Compound  Symmetry  Case  Method  Remark  Result
SnSb2Te4  -  sheet  GLLB-SC  -  hole mass (harmonic mean over directions) 0.186 m_e
ScAl3O6 (scandium aluminum oxide)  R3, rhombohedral  -  PBEsol  -  elastic constant C33 356.6 GPa; elastic constant C44 116.6 GPa; Poisson's ratio (Hill average) 0.268; longitudinal speed of sound in a polycrystal 9.730 km/s; transverse speed of sound in a polycrystal 5.476 km/s; elastic Debye temperature 864.7 K
GaBNP  P-6m2, hexagonal  -  LDA  -  volume 16.3 Å³/atom
Sr2RuNbO6 (strontium ruthenium niobium oxide)  P4/mmm, tetragonal  -  r²SCAN  -  volume 12.7 Å³/atom
GeBiSbTe4  I-4m2, tetragonal  -  LDA  -  formation energy 0.02 eV/atom
α-sodium hydroxide  -  +5.4% [100]/[010] shear strain  PBE  -  energy relative to the unstrained cell 0.758 meV/atom; shear stress 0.410 GPa
intermetallic TaMoIr3Co3  Amm2, orthorhombic  (010) biaxial strain, ε = -0.75%  PBE  -  density of states within about 0.2 eV of the Fermi level 0.707 states/eV per atom
WN  P63/mmc  -  r²SCAN+rVV10  -  density of states within about 0.2 eV of the Fermi level 0.289 states/eV per atom
ZrSnO4 (zirconium tin oxide)  C2, monoclinic  (001) biaxial strain, ε = +1.5%  HSE06@PBE  -  calculated band gap 4.28 eV
Ba2ZrSnO6 (barium zirconium tin oxide)  P4/mmm, tetragonal  -  MACE-MPA-0 (machine-learned potential)  without LO-TO splitting  highest zone-center phonon 662 cm-1
As2Se5 (arsenic pentaselenide)  Fdd2, orthorhombic  -  PBE+D3(BJ)  -  formation energy 0.03 eV/atom
ordered CdS0.5Se0.5  P-4m2, tetragonal  (001) biaxial strain, ε = -2.4%  PBE  -  hole mass (harmonic mean over directions) 0.202 m_e; energy relative to the unstrained cell 4.955 meV/atom; mean in-plane stress, positive in tension -1.159 GPa